Computed values

amorphous InGaZnO4 (a-InGaZnO4), O atom (bonded to 2 In, 1 Ga and 1 Zn; 3.43 Å from the defect) at an O vacancy (charge +2; the missing O was bonded to 2 In and 1 Zn; nearest metals Zn at 2.0 Å, In at 2.1 Å, In at 2.3 Å, Zn at 2.7 Å and Zn at 3.1 Å) | r2SCAN (remark: not checked against measurements; a learned potential made the glass; without the cell's charged background, about 0.2 eV higher per unit of positive charge; with the core hole its sign may differ) | initial-state O 1s core-level binding energy shift relative to the O average in the defect-free film: 0.25 eV | O 1s BE shift (initial state only, same atom, defective minus pristine): -0.12 eV